{"formula": "Bi2O2S", "sg": "Pnnm", "xc": "mBEEF", "average volume per atom [A^3/atom]": 18.8}
{"formula": "CdSn3Se4", "sg": "P4/mmm", "case": "strained +4.5% in shear between [100] and [001]", "xc": "PBEsol", "frequency of the lowest Γ-point optical mode (negative values denote imaginary frequencies) [cm^-1]": 20.97}
{"formula": "BaTiO3", "sg": "Amm2", "lab value": "refractive index = 2.395 (orthorhombic, at 589 nm, least principal value); BaTiO3 (P4mm): electronic permittivity = 5.76 (square of refractive index)", "xc": "LDA+U", "mean high-frequency relative permittivity": 5.490, "orientationally averaged refractive index in the long-wavelength limit": 2.343}
{"formula": "Mg2ZnCdO4", "sg": "I-4", "xc": "HSE06", "max. Γ phonon freq. (computed cell) [cm^-1]": 549.2, "MgCdO2–MgZnO2 mixing energy (I-42d endmembers as reference) [meV atom⁻¹]": 10.98}
{"formula": "AuZn3", "sg": "Pm-3m", "xc": "PET-OMat-S (machine-learned potential)", "remark": "without LO-TO splitting", "top zone-centre optical mode [cm^-1]": 159}
{"formula": "In4As3Sb", "sg": "R3m", "case": "-1.5% biaxial strain in (0001), no Poisson relaxation", "xc": "N12", "remark": "without LO-TO splitting", "top zone-centre optical mode [cm^-1]": 221}
{"formula": "TlYTe2", "sg": "R3m", "xc": "vdW-DF3-opt1", "directionally averaged hole effective mass (harmonic mean) [m₀]": 0.218, "Hill shear modulus [GPa]": 18.56, "isotropic Young's modulus in the Voigt–Reuss–Hill (VRH) scheme [GPa]": 47.43, "C11 [GPa]": 55.35, "C12 [GPa]": 22.05}
{"formula": "YScInN3", "sg": "P3m1", "xc": "r²SCAN", "effective mass of electrons [m₀]": 0.49}
{"formula": "Al4N3As", "sg": "Pmm2", "xc": "PBEsol+D3(BJ)", "formation energy per atom [eV per atom]": -1.05}
{"formula": "SrMg2Se3", "sg": "Immm", "case": "with the lattice vectors of CaMg2Se3", "xc": "DD-r²SCANH", "calculated bandgap [eV]": 3.69}
{"formula": "CoBiSe", "sg": "Pmn2_1", "xc": "PBEsol", "remark": "without LO-TO splitting", "top zone-centre optical mode [cm^-1]": 257}
{"formula": "Y4SbP2Se", "sg": "P2/m", "xc": "r²SCAN", "density of states within about 0.2 eV of the Fermi energy [states/eV per atom]": 0.239}
{"formula": "GaAlBAs3", "sg": "P3m1", "case": "+3% biaxial strain in (0001), no Poisson relaxation", "xc": "SevenNet-0 (machine-learned potential)", "E(ε) − E(0) [meV atom⁻¹]": 16.50, "mean in-plane stress (negative in compression) [GPa]": 4.194}
{"formula": "TaMn4Ru", "sg": "F-43m", "case": "-2% (111) biaxial strain", "xc": "HISS", "calculated bandgap [eV]": 0.00}
{"formula": "BaSr2Au3O6", "sg": "C2/m", "xc": "r²SCAN", "density ρ [g/cc]": 6.607, "mean NN distance [Å]": 2.075, "a-axis lattice constant [Å]": 6.949, "unit cell dimension b [Å]": 12.03, "c-axis length [Å]": 6.442, "β (conventional cell) [deg]": 111.1}
{"formula": "IrS2", "sg": "P4_2/mnm", "xc": "WC", "density of states within about 0.2 eV of the Fermi energy [states/eV per atom]": 0.942}
{"formula": "BaCaBeSb2", "sg": "Cmc2_1", "case": "-1.6% (100) biaxial strain", "xc": "PET-OMat-S (machine-learned potential)", "remark": "without LO-TO splitting", "top zone-centre optical mode [cm^-1]": 353}
{"formula": "Sr4Se3Te", "sg": "I4/mmm", "xc": "r²SCAN", "directionally averaged hole effective mass (harmonic mean) [m₀]": 0.446}
{"formula": "RhAs2", "sg": "P21/c", "lab value": "optical gap = 1.15 eV (300 K, direct)", "xc": "evGW0@r²SCAN", "calculated bandgap [eV]": 0.91}
{"formula": "Be5Ti", "sg": "P6/mmm", "xc": "HSE06", "average volume per atom [A^3/atom]": 9.3}
{"formula": "Pb5S2Se3", "sg": "I4/mmm", "xc": "r²SCAN", "average volume per atom [A^3/atom]": 28.4}
{"formula": "LuScTi4Co6", "sg": "I4/mmm", "case": "at 5 GPa", "xc": "PBEsol", "average volume per atom [A^3/atom]": 13.2}
{"formula": "RuCo2Ni2", "sg": "R-3m", "case": "+1.6% biaxial strain in the (0001) plane", "xc": "r²SCAN", "remark": "without LO-TO splitting", "top zone-centre optical mode [cm^-1]": 286}
{"formula": "Mo2RhNi", "sg": "P4/mmm", "xc": "PBEsol", "ρ(300 K) [μΩ-cm]": 14.9}